Calculated properties

amorphous SiO2 presenting 1.4 free OH per nm², 1.45 nm² surface cell | r2SCAN+rVV10 (remark: one patch of a glass that a learned potential made; the site is in a strained three-membered ring; the surface is metastable, as it has a lower form) | valence band edge of the slab, referenced to the vacuum level -7.85 eV | E_CBM − E_vac of the slab -2.07 eV
F-terminated Si(100)-(2×1) (one F per dimer atom), etch step (*Si)2SiF2 + H2O(g) → (*Si)SiF2(OH) + *SiH (H2O breaking the Si-Si back bond; once the site has reacted with 1 F2), 1.18 nm² surface cell | r2SCAN+rVV10 (remark: its k-points omit Γ, so the gap may be too wide) | energy of the highest occupied state of the initial slab, referenced to vacuum -6.76 eV | lowest unoccupied level of the slab relative to the vacuum level before reaction -5.31 eV